When the conversion of [Au(NO3)(H2O)] to [Au(NO3)2]⁻ in water by uptake of one NO3⁻ anion and loss of H2O (ligand, in any protonation state: nitrate) is calculated with PBE0-D3(BJ)/SMD//B3LYP-D4 with 12 explicit outer waters (remark: the same calculation in ωB97M-V/SMD missed its lab check; the method's mean absolute error on like measurements is 3.3 log units), the log10 K_assoc at T = 25 °C is -4.0.
When the entrance-channel complex of the gas-phase Sn(OH)Cl + H2O → Sn(OH)2 + HCl protolysis (calculated as a singlet) is calculated with ωB97X-D3(BJ), the H–Cl separation for the bond created by the reaction is 2.78 Å and the bond order (Mayer) of the H–Cl bond formed on going from reactants to products is 0.03.
When F substituting for O (F_{O}) in theta-Al2O3 (O site with Al coordination number 3 and average bond distance 1.79 Å, supercell moment 1 μB for charge 0, 0 μB for charge -1, metastable atomic arrangement for charge -1) is calculated with r2SCAN (remark: one charge is never the lowest (negative U); such values missed their lab check), the ΔE_rel at q = 0, initial geometry q = -1 is 1.88 eV, the Huang–Rhys factor S for relaxation in charge state 0 from the geometry of charge state -1 is 43, the effective harmonic phonon energy of the q = 0 potential energy curve in the 0/-1 configuration coordinate diagram is 39 meV, the ΔE_rel at q = -1, initial geometry q = 0 is 1.36 eV, the Huang–Rhys factor S for relaxation in charge state -1 from the geometry of charge state 0 is 28 and the effective harmonic phonon energy of the q = -1 potential energy curve in the 0/-1 configuration coordinate diagram is 40 meV.
We ran r2SCAN+rVV10 with HSE06 band edges on an Al interstitial defect (Al_{i}) in rhombohedral GeTe (remark: a charge may not be stable; a lower state may be missing; this method missed its lab check) and found that its highest stable defect charge state is 3 e.
When a surface Cu atom (bonded to 9 Cu, and to Cl of the adsorbate; 0.1 Å above the adsorbate-free surface's top heavy atom; one of 6 alike) beside the adsorbed product of the step SiH2Cl* → SiH2* + Cl* (earlier: SiH2Cl2 dissociates at its bond to Cl) on bare Cu(111) (coverage 1.14 per nm²) is calculated with PBEsol ΔSCF on r2SCAN+rVV10 geometries (remark: its lab check passed, but had no case like this; the product may have lower forms), the Cu 2p3/2 core-level binding energy (CLBE, Fermi-level reference, aligned to one measured peak) is 932.55 eV and the Cu 2p3/2 BE shift from the substrate signal is -0.26 eV.
We ran LC-ωPBE-D3(BJ)/SMD//B3LYP-D4 on the cleavage of the Ta–O bond by aqueous HF2⁻ in the TaO(OH)2-OTaO(OH)2 cluster model of Ta2O5 (with 6 extra explicit water molecules and 1 M etchant, route where the new group first attaches to the metal) (remark: this method missed its lab check; includes the metal's uptake of water; the metal may hold too few waters; forms with a further bridge, which can be much lower, were left out) and found that its third-intermediate free energy relative to infinitely separated reactants (non-water ligand added to the metal, bond still intact, T = 25 °C) is -134.5 kJ/mol and its product-complex free energy at 25 °C, referenced to the free reactants is -142.2 kJ/mol.
When the reaction Si-H + CH3OH → Si-OCH3 + H2 of one molecule with one Si-H bond in a-Si:H with 10 at.% H (H12Si108 model) (at a single 1.5 Å bond chosen to give a low transition state, with the attacked Si bonded to H at 1.50, Si at 2.35, Si at 2.45 and Si at 2.49 Å and the departing H bonded to 1 Si) is calculated with rev-vdW-DF2 on r2SCAN+rVV10 geometries (remark: not checked against measurements; a learned potential made the glass; some cells of the glass have a lower form; counted from a lower form of the glass), the reactant complex energy with respect to the isolated molecule and the empty glass is -0.42 eV.
We ran r2SCAN on an In atom (bonded to 5 O; to 6 O without the defect; 2.75 Å from the defect) at an O vacancy (charge +2; the missing O was bonded to 4 In; nearest metals In at 2.2 Å, In at 2.4 Å, In at 2.7 Å, In at 2.7 Å and In at 3.3 Å) in amorphous oxide of In and Ga in the atomic ratio 3:1 (remark: not checked against measurements; a learned potential made the glass; includes a lasting rearrangement of the glass; without the cell's charged background, about 0.2 eV higher per unit of positive charge; with the core hole its sign may differ) and found that its initial-state contribution to the In 1s binding energy shift from the average over In atoms in the defect-free film is 0.21 eV and its ΔEB(In 1s, initial state) with respect to the same site in the defect-free cell is -0.20 eV.
We ran r2SCAN with a full core hole on an O atom (neighbours In at 2.08 Å (which has 5 O), In at 2.12 Å (5 O), In at 2.24 Å (6 O), In at 2.27 Å (6 O); 3.43 Å from the defect) at an O vacancy (charge +2; the missing O was bonded to 4 In; nearest metals In at 2.3 Å, In at 2.5 Å, In at 2.6 Å, In at 2.7 Å and Zn at 3.2 Å) in amorphous oxide of In and Zn in the atomic ratio 5:1 (broadening = 1 eV, energy calibrated to expt. ZnO peak) (remark: not checked against measurements; a learned potential made the glass) and found that its O K-edge absorption intensity at the top of peak 1 of 3 (as a cross section) is 1.00 Mb, its σ_peak (O K-edge, 2nd of 3 peaks) is 0.72 Mb and its O K-edge absorption cross section at the 3rd of 3 peaks is 0.53 Mb.
We ran PBEsol on interstitial F at the ⟨100⟩ edge dislocation in Ta (Im-3m) (b = ⟨100⟩, line direction ⟨011⟩, slip plane (011), defect spacing of 9.3 Å along the line) and found that its bulk value of the shortest F bond length is 2.06 Å and its Löwdin partial charge of F in bulk material is -0.29 e.
We ran HISS on C on La's site in hexagonal La2O3 (P-3m1) (net spin 0 μB at charge -1 and 1 μB at charge -2, in a metastable form at charge -1) (remark: it has rearranged away from the named sites; one charge is never the lowest (negative U); the same atoms are lower as another defect; the host also self-traps holes; such values missed their lab check) and found that its emission linewidth at 0 K for hole capture by the -2 charge state is 0.57 eV.
We ran r2SCAN ΔSCF on r2SCAN+rVV10 geometries on a C atom (in C8H12Pt; bonded to H and 2 C, and to Ru of the surface; C-C 1.46 to 1.47 Å, C-surface Ru 2.16 Å) of reacted Pt(MeCp)Me3 (split into C8H12Pt (on Al and Ru), CH3 (on Al and Ru) and H (on Ru)) on bare RuAl(110) (coverage 1.00 per nm²) (remark: not checked against measurements; other products may be lower) and found that its core-level C 1s binding-energy shift (relative to C bonded to H, 2 C and Pt in gaseous Pt(MeCp)Me3, C-C 1.43 Å, C-Pt 2.33 Å, after adding the adsorbate-free surface's work function) is -0.82 eV, its initial-state part of the C 1s shift (relative to C bonded to H, 2 C and Pt in gaseous Pt(MeCp)Me3, C-C 1.43 Å, C-Pt 2.33 Å, after adding the adsorbate-free surface's work function) is 1.81 eV and its final-state (screening) part of the C 1s shift (relative to C bonded to H, 2 C and Pt in gaseous Pt(MeCp)Me3, C-C 1.43 Å, C-Pt 2.33 Å, after adding the adsorbate-free surface's work function) is -2.63 eV.
We ran RPBE//rev-vdW-DF2 on the C54-TiSi2(111) surface step TiCl4(a) → TiCl3(a) + Cl(a) (Si-terminated, 8.8 CH3/nm² preadsorbed) (periodic surface cell of 1.36 square nanometres) (remark: the surface itself rearranges; an adsorbed state may be short-lived; may include a further rebuilding of the surface) and found that its reaction barrier measured from the adsorbed reactant is 2.52 eV.
We ran r2SCAN molecular dynamics on a recoiling P atom in GaP (F-43m) (primary knock-on atom with 4 bonds to Ga, given 15.7 eV of kinetic energy along [1 0.08 0.09], 55° from head-on with a bonded neighbor, aimed 1.4 Å wide of the Ga atom 4.3 Å ahead, one 144-atom simulation at 0 K) and found that its distance of the primary knock-on atom (PKA) from its initial position at 3.43 fs is 0.34 Å, its distance of the primary knock-on atom (PKA) from its initial position at 5.78 fs is 0.56 Å, its distance of the primary knock-on atom (PKA) from its initial position at 8.23 fs is 0.78 Å, its distance of the primary knock-on atom (PKA) from its initial position at 12.21 fs is 1.11 Å, its distance of the primary knock-on atom (PKA) from its initial position at 18.13 fs is 1.56 Å and its distance of the primary knock-on atom (PKA) from its initial position at 26.27 fs is 2.11 Å.
We ran DD-PBE0 on HSE06 geometries on the As–Be complex (As_{Ga}–Be_{Ga}) in zinc blende GaAs (F-43m) (charge 0, spin 1/2, about Cs symmetry, nucleus: Be with 4 As at 2.27 to 2.29 Å, part of the defect, 6.31 Å from the atom with the most spin) and found that its isotropic hyperfine coupling constant for ⁹Be is -0.07 MHz, its ⁹Be anisotropic hyperfine parameter b (A∥ = a + 2b) is -0.18 MHz, its beryllium-9 nuclear quadrupole coupling constant (NQCC) is 0.18 MHz and its ∫(ρ↑ − ρ↓) dV over the atom's Voronoi cell is 0.011 electrons.
We ran HSE06 ΔSCF on r2SCAN geometries on an O atom (of a hydroxyl; neighbours In at 2.17 Å (which has 5 O), In at 2.19 Å (6 O); H at 0.979 Å; 0.98 Å from the defect) at an O vacancy holding two H (charge +2; as one H on metal and a hydroxyl; the missing O was bonded to 2 Ga; nearest metals Ga at 1.8 Å, Ga at 2.0 Å, Ga at 2.7 Å, In at 3.3 Å and In at 3.5 Å) in amorphous oxide of In and Ga in the atomic ratio 1:2 (remark: a learned potential made the glass; without the cell's charged background, about 0.2 eV higher per unit of positive charge) and found that its O 1s binding energy relative to the average for oxygen in the defect-free film is 0.98 eV.
We ran LAK on r2SCAN geometries on an O atom (bonded to 3 In and 1 Ga at 1.90 to 2.26 Å) in a-InGaZnO (In:Ga:Zn = 3:1:1) (quenched structure 6, no defects) (remark: such values missed their lab check; a learned potential made the glass) and found that its electric quadrupole coupling constant C_Q of the O-17 nucleus is -1.42 MHz.
When near-interface V_O, SiO2 on the polar faces of GaN (3.0 Å into the amorphous SiO2 from interface 1, the Ga face, (0001), of GaN against SiO2, total charge 0, reaction: among the atoms of Si-Si + a free H atom, a step that breaks Ga-O and forms Si-H) is calculated with r2SCAN (remark: one path at one site in one model; a more direct path may be much lower; a doubtful saddle; no saddle lies above both ends; not checked against measurements), the ETS − EFS is 0.63 eV.
When a free-standing Hf0.5Zr0.5O2 slab (parent phase: tetragonal P42/nmc, orientation: (101), cation layers: 6) (indexed on a 3.6 × 3.6 × 5.2 Å cell, Hf and Zr in alternate planes, bare, doped with 1 N for O and 1 F for O per 45 Å² cell, dopants in the second cation layer) is calculated with one-shot HSE06 on r2SCAN+rVV10 orbitals and geometries (remark: not checked against measurements; the doped film is only metastable; the k-mesh can miss a band edge), the vacuum level on the side nearer the dopants minus the valence band edge energy is 7.06 eV, the ionization energy at the surface far from the dopants is 7.90 eV, the EA (surface nearest the dopants) is 1.95 eV, the electron affinity Eea of the film face away from the dopants is 2.79 eV and the calculated energy band gap (counting any surface states) is 5.11 eV.
We ran r2SCAN on P on N's site next to interstitial F in wurtzite GaN (P63mc) (charge -1, Cs symmetry, local vibrational mode: the 6th highest of 9, mostly of atoms other than the defect's F, in a phonon gap) (remark: the structure may be metastable in r2SCAN) and found that its mode KE fraction on one P (2.37 Å from defect F) is 0.70, its kinetic energy fraction of the mode localized on a Ga atom near the defect is 0.14 and its mode KE fraction on one Ga (2.12 Å from defect F) is 0.09.
We ran harmonic transition-state theory on optB88-vdW//rev-vdW-DF2 on the surface reaction SiICH3_ads → CH3_ads + SiI_ads on Mo5Si3(110), Si termination (remark: the same calculation in rev-vdW-DF2 missed its lab check on barriers) and found that its log10 of the forward rate coefficient in s⁻¹ at 200 °C is -4.4, its log10 of the forward rate coefficient in s⁻¹ at 300 °C is -1.5, its log10 of the forward rate coefficient in s⁻¹ at 400 °C is 0.6 and its base-10 logarithm of the per-site reverse rate constant in s⁻¹ at 300 °C and unit coverages is 1.8.
We ran r2SCAN with HSE06 band edges on a Ni interstitial defect (Ni_{i}) in ordered In0.25Al0.75P (P-43m) (atomically ordered alloy, growth limit most favourable to defect formation, nickel chemical potential of -0.47 eV measured from the element) (remark: a lower state may be missing; not checked against measurements) and found that its formation energy at the VBM for charge state +2 is 0.44 eV, its formation energy at the VBM for charge state +1 is 0.66 eV, its formation energy at the VBM for charge state 0 is 1.49 eV, its formation energy at the VBM for charge state -2 is 7.13 eV and its formation energy (EF = Eg/2) is 1.49 eV.
When monoclinic P21/c HfO2 co-doped with Mg (6.25%) and W (6.25%) on the cation sublattice (zero pressure, one Hf28Mg2W2O64 SQS) is calculated with r2SCAN+rVV10, the Z*(Mg), mean is 2.37 e, the Z*(Hf), mean is 5.16 e, the Z*(W), mean is 6.76 e and the Z*(O), mean is -2.54 e.
We ran PBEsol on TaAl3 (I4/mmm) (D022 lattice held at a constant hydrostatic tension of 2 GPa and sheared along [010] on (001), other stresses relaxed, stress and strain counted from the hydrostatically loaded state) and found that its shear component of the Cauchy stress at an imposed shear strain of 1.4% is 1.47 GPa, its shear component of the Cauchy stress at an imposed shear strain of 3.5% is 3.62 GPa, its shear component of the Cauchy stress at an imposed shear strain of 7% is 7.02 GPa, its shear component of the Cauchy stress at an imposed shear strain of 10.5% is 10.0 GPa, its shear component of the Cauchy stress at an imposed shear strain of 14% is 12.5 GPa and its shear component of the Cauchy stress at an imposed shear strain of 17.5% is 14.3 GPa.